Calculated properties

Calculations on a (201)-oriented CuPS3 surface (space group P4_2/mnm, tetragonal) with r²SCAN+rVV10 (remark: perhaps lowered by a distortion) yield a surface energy σ of 0.31 J/m2.
With r2SCAN meta-GGA, we obtain for a (201)-oriented β-iron disilicide surface (nonmagnetic calculation) a surface energy σ of 2.34 J/m2.
With r2SCAN meta-GGA, we obtain for a (100)-oriented Ca3Mo2O7 surface (space group Cmc2_1, orthorhombic) a surface energy σ of 0.90 J/m2.
Calculations on a (10-11)-oriented MgZn2-type ScTc2 surface with r2SCAN meta-GGA yield a surface energy σ of 2.42 J/m2.
Calculations on a (11-22)-oriented Ti3V2Si3 surface (space group P6_3/mcm, hexagonal) with r2SCAN meta-GGA yield a surface energy σ of 2.38 J/m2.
Calculations on the (201) surface of Pr2Mo4O15 (space group P-1) with r2SCAN meta-GGA yield a surface energy σ of 0.52 J/m2.
Calculations on the (01-12) face of CaSnO3 (calcium stannate) (space group R-3, rhombohedral) with r2SCAN meta-GGA yield a surface energy σ of 1.14 J/m2.
With r2SCAN meta-GGA, we obtain for the (010) surface of CaAs2 (space group Pna21) a surface energy σ of 0.35 J/m2.
With r2SCAN meta-GGA, we obtain for a (20-1)-oriented AgAsO2 surface (space group C2, monoclinic) a surface energy σ of 0.48 J/m2.
With r2SCAN meta-GGA, we obtain for a (112)-oriented CuBeGaSe3 surface (space group Cm, monoclinic) a surface energy σ of 0.46 J/m2.
Calculations on a (10-10)-oriented Ti3Nb3Sn2 surface (space group R32, rhombohedral) with r2SCAN meta-GGA yield a surface energy σ of 1.85 J/m2.
With r2SCAN meta-GGA, we obtain for a (311)-oriented MgCu2-type SrAl2 surface a surface energy σ of 0.80 J/m2.
Calculations on the (110) surface of Li2CdGeSe4 (space group I-4) with r2SCAN meta-GGA yield a surface energy σ of 0.52 J/m2.
With r2SCAN meta-GGA, we obtain for a (001)-oriented tetragonal tungsten disilicide surface a surface energy σ of 2.68 J/m2.
Calculations on the (10-11) surface of LaNi4Ga (space group P-6m2) (no spin) with r2SCAN meta-GGA yield a surface energy σ of 1.66 J/m2.
Calculations on a (10-11)-oriented KBiTe2 surface (space group R-3m, rhombohedral) with r²SCAN+rVV10 yield a surface energy σ of 0.41 J/m2.
With r2SCAN meta-GGA, we obtain for the (20-21) surface of CoRu7 (space group P-6m2) a surface energy σ of 2.98 J/m2.
With r²SCAN+rVV10, we obtain for the (100) surface of GeSi7 (space group P-43m) (remark: may be polar) a surface energy σ of 1.54 J/m2.
With r2SCAN meta-GGA, we obtain for the (001) surface of TaCoNi2 (space group Amm2) a surface energy σ of 2.62 J/m2.
Calculations on a (10-2)-oriented Ca2CoIrO6 surface (space group P2_1/c, monoclinic) with r2SCAN meta-GGA yield a surface energy σ of 1.22 J/m2.
With r2SCAN meta-GGA, we obtain for the (212) face of FeGa3 (iron trigallide) (space group P4_2/mnm, tetragonal) (nonmagnetic calculation) (remark: may be polar) a surface energy σ of 1.52 J/m2.
With r2SCAN meta-GGA, we obtain for a (010)-oriented Zr2Ru5Si3 surface (space group Cmc2_1, orthorhombic) a surface energy σ of 2.36 J/m2.
Calculations on a (001)-oriented Fe3Co4Al surface (space group P4/mmm, tetragonal) with r2SCAN meta-GGA yield a surface energy σ of 2.78 J/m2.
Calculations on a (11-21)-oriented HfMoP surface (space group P-62m, hexagonal) with r2SCAN meta-GGA yield a surface energy σ of 2.30 J/m2.